DFT results

Task: estimate the PBEsol result for a (110)-oriented Ag₄Si surface (space group P4̄2₁c) (7.7 Å thin film).
Answer: mean nearest-neighbor separation 2.592 Å, slab thickness d between the centres of the outermost atoms 6.002 Å and shortest interatomic distance 2.539 Å

Task: estimate the r2SCAN result for a (001)-oriented Fe₂Rh₂Pt₅ surface (space group Fmmm) (11.5 Å thin film).
Answer: mean nearest-neighbor separation 2.648 Å, slab thickness d between the centres of the outermost atoms 9.700 Å and shortest interatomic distance 2.620 Å

Task: estimate the r2SCAN result for a (101)-oriented BaRuP surface (space group P4/nmm) (3.7 Å thin film).
Answer: mean nearest-neighbor separation 2.554 Å, slab thickness d between the centres of the outermost atoms 2.883 Å and shortest interatomic distance 2.260 Å

Q: What does r2SCAN give for a (112̄0)-oriented In₂Ga₂PSb₃ surface (space group R3̄m) (4.0 Å thin film)?
A: The mean nearest-neighbor separation is 2.673 Å, the slab thickness d between the centres of the outermost atoms is 3.441 Å and the shortest interatomic distance is 2.576 Å.

Task: estimate the PBEsol result for a (101̄1)-oriented Mn₂Te₃ surface (space group P6₃/mcm) (4.0 Å thin film).
Answer: mean nearest-neighbor separation 2.582 Å, slab thickness d between the centres of the outermost atoms 3.578 Å and shortest interatomic distance 2.564 Å

Task: estimate the PBEsol result for a (112̄0)-oriented GdCuGe surface (space group P6₃/mmc) (8.4 Å thin film).
Answer: mean nearest-neighbor separation 2.554 Å, slab thickness d between the centres of the outermost atoms 6.402 Å and shortest interatomic distance 2.374 Å

Q: What does r2SCAN give for a (101̄0)-oriented CaBi surface (space group P6₃/mmc) (16.8 Å thin film)?
A: The mean nearest-neighbor separation is 3.241 Å, the slab thickness d between the centres of the outermost atoms is 14.82 Å and the shortest interatomic distance is 3.149 Å.

Q: What does r2SCAN give for a (112̄0)-oriented ScCu₄P₂ surface (space group R3̄m) (3.9 Å thin film)?
A: The mean nearest-neighbor separation is 2.382 Å, the slab thickness d between the centres of the outermost atoms is 2.237 Å and the shortest interatomic distance is 2.335 Å.

Q: What does r2SCAN give for a (110)-oriented NbCo₂Al₃ surface (space group P4/mmm) (6.0 Å thin film)?
A: The mean nearest-neighbor separation is 2.478 Å, the slab thickness d between the centres of the outermost atoms is 4.159 Å and the shortest interatomic distance is 2.380 Å.

Q: What does r2SCAN give for a (010)-oriented Sc₂PtPdGa₄ surface (space group Amm2) (8.4 Å thin film)?
A: The mean nearest-neighbor separation is 2.601 Å, the slab thickness d between the centres of the outermost atoms is 6.491 Å and the shortest interatomic distance is 2.525 Å.

Task: estimate the r2SCAN result for a (112̄0)-oriented PtNi₃Al₆ surface (space group P3m1) (6.1 Å thin film).
Answer: mean nearest-neighbor separation 2.411 Å, slab thickness d between the centres of the outermost atoms 4.219 Å and shortest interatomic distance 2.345 Å

Task: estimate the PBEsol result for a (101̄1)-oriented hcp nickel surface (9.4 Å thin film).
Answer: mean nearest-neighbor separation 2.417 Å, slab thickness d between the centres of the outermost atoms 7.692 Å and shortest interatomic distance 2.398 Å

Task: estimate the PBEsol result for a (110)-oriented L21 MnCo₂Al surface (4.0 Å thin film).
Answer: mean nearest-neighbor separation 2.345 Å, slab thickness d between the centres of the outermost atoms 2.321 Å and shortest interatomic distance 2.311 Å

Task: estimate the PBEsol result for a (110) film of CaSc4Pd5 (about 9 Å thick (on the ordered crystal's own axes), with Ba for the outermost Ca).
Answer: mean nearest-neighbor separation 2.716 Å, distance between the outermost atomic planes 8.549 Å and nearest-neighbor distance between a substituted site and the rest of the film 3.315 Å

Q: What does HSE06 give for a (112̄0)-oriented Ac₂S₂Te surface (space group P3̄m1) (9.7 Å thin film)?
A: The mean nearest-neighbor separation is 2.953 Å, the slab thickness d between the centres of the outermost atoms is 7.520 Å and the shortest interatomic distance is 2.794 Å.

Q: What does r2SCAN give for the (100) surface of VRh (space group Cmmm) (17.3 Å film)?
A: The mean nearest-neighbor separation is 2.451 Å, the slab thickness d between the centres of the outermost atoms is 16.49 Å and the shortest interatomic distance is 2.231 Å.

Task: estimate the r2SCAN result for a (110)-oriented Zr₃Ag₅ surface (space group P4/mmm) (11.8 Å thin film).
Answer: mean nearest-neighbor separation 2.875 Å, slab thickness d between the centres of the outermost atoms 9.582 Å and shortest interatomic distance 2.823 Å

Q: What does r2SCAN give for the (101) surface of Fe2CoPd3 (space group P4/mmm) (10.3 Å film)?
A: The mean nearest-neighbor separation is 2.569 Å, the slab thickness d between the centres of the outermost atoms is 9.524 Å and the shortest interatomic distance is 2.425 Å.

Q: What does HSE06 give for the (001) surface plane of Ca₂SiO₄ (C2S) (space group C2/c) (8.9 Å thin film)?
A: The mean nearest-neighbor separation is 1.823 Å, the slab thickness d between the centres of the outermost atoms is 7.906 Å and the shortest interatomic distance is 1.624 Å.

Q: What does r2SCAN give for a (101)-oriented Hf₈Al surface (space group I4/mmm) (7.8 Å thin film)?
A: The mean nearest-neighbor separation is 2.932 Å, the slab thickness d between the centres of the outermost atoms is 6.147 Å and the shortest interatomic distance is 2.914 Å.

Task: estimate the r2SCAN result for a (112̄0)-oriented CaZrP₂ surface (space group R3m) (9.4 Å thin film).
Answer: mean nearest-neighbor separation 2.631 Å, slab thickness d between the centres of the outermost atoms 7.901 Å and shortest interatomic distance 2.502 Å

Task: estimate the r2SCAN result for a (100)-oriented SrNiSiN surface (space group P4/nmm) (7.5 Å thin film).
Answer: mean nearest-neighbor separation 2.025 Å, slab thickness d between the centres of the outermost atoms 5.821 Å and shortest interatomic distance 1.664 Å

Task: estimate the PBEsol result for a (001)-cut slab of Pt₂SnBi (film thickness ca. 15 Å, Miller–Bravais indices {10-10} in the hexagonal parent, Sb substitution at the outermost Bi positions).
Answer: mean nearest-neighbor separation 2.733 Å, distance between the outermost atomic planes 12.97 Å and nearest-neighbor distance between a substituted site and the rest of the film 2.745 Å

Task: estimate the r2SCAN result for the (11-20) surface of TaMo2CN2 (space group P-6m2) (5.8 Å film).
Answer: mean nearest-neighbor separation 2.086 Å, slab thickness d between the centres of the outermost atoms 4.227 Å and shortest interatomic distance 2.031 Å